First-principles data

| Compound | Space group | Theory | Formation energy from the elements [eV/atom] |
|---|---|---|---|
| Zr2GeAsTe2 | P-4m2, no. 115 | r²SCAN+rVV10 | -0.98 |